CNH₂* on TiSi₂(131) (C54 phase, Si/Ti termination, cell with a < b < c) by RPBE//rev-vdW-DF2 (remark: the same calculation in rev-vdW-DF2 missed its lab check) → formation energy relative to CH₄(g), NH₃(g) and H₂(g) 1.60 eV
SiF2CH3 adsorbed on Si-terminated TaSi2(10-12) by optB88-vdW//rev-vdW-DF2 (remark: the same calculation in rev-vdW-DF2 missed its lab check) → ΔE_form (ref. CH₄(g), SiH₄(g), HF(g), H₂(g)) -3.09 eV
adsorbed Pt(CH₃)₂ on Pt(111) by optB88-vdW//rev-vdW-DF2 (remark: the same calculation in rev-vdW-DF2 missed its lab check) → formation energy referenced to solid Pt and gas-phase CH₄ and H₂ 1.27 eV
ring-C6 adsorbed on Ru(0001), ring-C6: a ring of bare carbon atoms by rev-vdW-DF2 (remark: this method missed its lab check) → reaction energy of formation from gaseous CH₄ and gaseous H₂ 9.52 eV
adsorbed CCHCH₂CCCHCHC on Ir(211) by optB88-vdW//rev-vdW-DF2 (remark: the same calculation in rev-vdW-DF2 missed its lab check) → reaction energy of formation from gaseous CH₄ and gaseous H₂ 7.51 eV
CCCCC adsorbed on Al/Ni-terminated NiAl(110) by RPBE//rev-vdW-DF2 (remark: the same calculation in rev-vdW-DF2 missed its lab check) → reaction energy of formation from gaseous CH₄ and gaseous H₂ 11.15 eV
adsorbed cyclo-CCCH₂CH₂CHCHCHCH₂ on the (211) surface of rhodium by r2SCAN+rVV10//rev-vdW-DF2 (remark: the same calculation in rev-vdW-DF2 missed its lab check; the slab's lower magnetic state isn't used) → reaction energy of formation from gaseous CH₄ and gaseous H₂ 6.68 eV
adsorbed atomic H on Si-terminated NiSi₂(111) by RPBE//rev-vdW-DF2 (remark: the same calculation in rev-vdW-DF2 missed its lab check) → formation energy w.r.t. H₂ gas -0.22 eV